Simulation summary

At the hybrid DFT (HSE06) level, the Cd2HgO3 (10-10) surface (space group R-3m) (4.9 Å thick film) (remark: doubtful: it includes the strain energy of another functional's geometry) shows a surface energy of 1.1 J/m².

At the EAM (force field) level, the WCo (10-10) surface (space group P63/mmc) (8.3 Å thick film) shows a surface energy of 2.3 J/m².

According to r2SCAN+SOC, the (010) surface of CsK2Cl3 (space group Immm) (6.6 Å film) (remark: doubtful: it includes the strain energy of another functional's geometry) has a surface energy of 0.1 J/m².

At the hybrid DFT (HSE06) level, the Co3PdNi2 (11-20) surface (space group P-6m2) (7.6 Å thick film) (remark: doubtful: it includes the strain energy of another functional's geometry) shows a surface energy of 1.0 J/m².

At the DFT (r2SCAN) level, the MgB2C2 (001) surface (space group Pnnm) (8.3 Å thick film) shows a surface energy of 2.6 J/m².

At the BEEF-vdW level, the MgCu2GeSe4 (100) surface (space group I-42m) (11.4 Å thick film) (remark: doubtful: it includes the strain energy of another functional's geometry) shows a surface energy of 0.7 J/m².

At the DFT (PBEsol) level, the (100) surface of SrAuCuSi2 (space group I-4m2) (4.2 Å film) shows a surface energy of 1.1 J/m².

According to HSE12s, the Hf2Mo2C3 (001) surface (space group C2/m) (15.6 Å thick film) (remark: doubtful: it includes the strain energy of another functional's geometry) has a surface energy of 2.4 J/m².

According to TPSS, the CsKCd2P2 (11-20) surface (space group P-3m1) (8.8 Å thick film) (remark: doubtful: it includes the strain energy of another functional's geometry) has a surface energy of 0.4 J/m².

At the DFT (r2SCAN) level, the Zr3SiN (100) surface (space group Cmcm) (5.1 Å thick film) shows a surface energy of 2.3 J/m².

According to DFT (r2SCAN), the PdAgO2 (100) surface (space group C2/m) (5.7 Å thick film) has a surface energy of 1.1 J/m².

At the hybrid DFT (HSE06) level, the (10-10) surface of MoCo5 (space group P-62m) (15.1 Å film) (remark: doubtful: it includes the strain energy of another functional's geometry) shows a surface energy of 1.4 J/m².

According to DFT (PBEsol), the V3Cr2Ru (101) surface (space group P4/mmm) (8.3 Å thick film) has a surface energy of 3.5 J/m².

At the DFT (LDA) level, the PbVAsO6 (11-20) surface (space group P312) (10.0 Å thick film) (remark: doubtful: it includes the strain energy of another functional's geometry) shows a surface energy of 0.7 J/m².

According to r2SCAN+SOC, the PbSnPo2 (10-10) surface (space group R-3m) (8.0 Å thick film) (remark: doubtful: it includes the strain energy of another functional's geometry) has a surface energy of 0.2 J/m².

At the HSE12s level, the Ta2Rh3 (010) surface (space group Fdd2) (13.1 Å thick film) (remark: doubtful: it includes the strain energy of another functional's geometry) shows a surface energy of 2.9 J/m².

At the HISS level, the (100) surface of Ag4In5 (space group C2/m) (15.0 Å film) (remark: doubtful: it includes the strain energy of another functional's geometry) shows a surface energy of 0.6 J/m².

At the r2SCAN+SOC level, the Mg4Rh2PtAu (10-10) surface (space group R-3m) (6.4 Å thick film) (remark: doubtful: it includes the strain energy of another functional's geometry) shows a surface energy of 1.7 J/m².

At the DFT (PBEsol) level, the (10-10) surface of C14 TiCr2 (space group P63/mmc) (12.5 Å film) shows a surface energy of 3.1 J/m².

According to r2SCAN+rVV10, the CoAgCu4 (110) surface (space group P4mm) (5.5 Å thick film) has a surface energy of 1.8 J/m².

At the DFT (PBEsol) level, the Zn2Al3 (10-10) surface (space group P-3m1) (9.7 Å thick film) shows a surface energy of 1.0 J/m².

At the DFT (PBEsol) level, the Hg3STe2 (100) surface (space group Cmc21) (6.7 Å thick film) shows a surface energy of 0.2 J/m².

According to hybrid DFT (HSE06), the (101) surface of Zr4IrPt (space group P4/mcc) (8.4 Å film) (remark: doubtful: it includes the strain energy of another functional's geometry) has a surface energy of 1.8 J/m².

According to DFT (PBEsol), the (101) surface of Ti2RuNi2Al5 (space group P4/mmm) (11.4 Å film) has a surface energy of 2.4 J/m².

According to DFT (r2SCAN), the W2IrPt (110) surface (space group P4/mmm) (9.6 Å thick film) has a surface energy of 3.3 J/m².

At the PET-OMat-S (machine-learned potential) level, the CaZn (11-20) surface (space group R-3m) (8.7 Å thick film) shows a surface energy of 0.6 J/m².

According to HSEsol, the MgZrZn2 (110) surface (space group Fm-3m) (6.9 Å thick film) (remark: doubtful: it includes the strain energy of another functional's geometry) has a surface energy of 1.4 J/m².

At the DFT (PBEsol) level, the eta-AuSn4 (001) surface (space group Ccce) (9.8 Å thick film) shows a surface energy of 0.6 J/m².

According to DFT (r2SCAN), the Nb2Sn (001) surface (space group I4/mmm) (18.1 Å thick film) has a surface energy of 3.3 J/m².

At the rev-vdW-DF2 level, the (110) surface of Cs2RbGaF6 (space group Fm-3m) (6.5 Å film) (remark: doubtful: it includes the strain energy of another functional's geometry) shows a surface energy of 0.4 J/m².

According to N12, the Pd3InSn (100) surface (space group C2/m) (19.4 Å thick film) (remark: doubtful: it includes the strain energy of another functional's geometry) has a surface energy of 1.0 J/m².

At the DFT (r2SCAN) level, the (10-10) surface of Zr6CO2 (space group P-31m) (14.6 Å film) shows a surface energy of 1.7 J/m².